Calculated properties

silicon (100)-(2×1) with a single chlorine on each dimer atom, etch step (*Si)GeCl3 + Cl(g) → *Si• + GeCl4(g) (Cl• breaking the last Ge-Si back bond, from the Ge side; once the site has reacted with 2 Cl2; Ge in place of the reacting Si atom), 1.18 nm² cell | transition-state theory on rev-vdW-DF2//r²SCAN+rVV10 (remark: r2SCAN+rVV10 missed its lab check on barriers; a lower path may exist; includes the strain of a crowded layer; semilocal DFT tends to lower or remove radicals' barriers) | log10 of the rate constant of crossing the barrier in s⁻¹ (from the adsorbed state, 25 °C): 7.4 | log10 of the rate constant of crossing the barrier in s⁻¹ (from the adsorbed state, 250 °C): 9.5 | log10 of the rate constant of crossing the barrier in s⁻¹ (from the adsorbed state, 600 °C): 10.6
α-cristobalite SiO2(101) with single silanols (one OH per surface Si) at 4.9 per nm², reaction O-SiMe2(NMe2)* + O3 → O-SiMe(NMe2)(CH2-OOOH)* (oxidant's insertion; following O-H* + SiMe2(NMe2)2 → O-SiMe2(NMe2)* + HNMe2; the grafted Si is bonded to one O of the surface), 1.63 nm² cell | transition-state theory on rev-vdW-DF2//r²SCAN+rVV10 (remark: not checked against measurements; an electron probably moves on adsorption; one determinant describes ozone poorly; the surface has already gained unpaired spins) | log10 of the rate constant of crossing the barrier in s⁻¹ (from the adsorbed state, 100 °C): 1.3 | log10 of the rate constant of crossing the barrier in s⁻¹ (from the adsorbed state, 200 °C): 3.9 | log10 of the rate constant of crossing the barrier in s⁻¹ (from the adsorbed state, 300 °C): 5.6 | log10 of the rate constant of crossing the barrier in s⁻¹ (from the adsorbed state, 400 °C): 6.8
stepped silicon (001)-(2×1) surface, rebonded SB edge structure, all other surface sites capped by H, reaction Ge2H6(g) → GeH3* + GeH3* (dissociative adsorption; GeH3 goes to the Ge atom and GeH3 to the Si atom) at two neighbouring rebonded atoms at a step's foot (bare Si and bare Ge), 4.73 nm² cell | transition-state theory on rev-vdW-DF2//r²SCAN+rVV10 (remark: r2SCAN+rVV10 missed its lab check on barriers) | log10 of the rate constant of crossing the barrier in s⁻¹ (from the adsorbed state, 800 °C): 9.9 | log10 of the rate constant of crossing the barrier in s⁻¹ (from the adsorbed state, 1000 °C): 10.3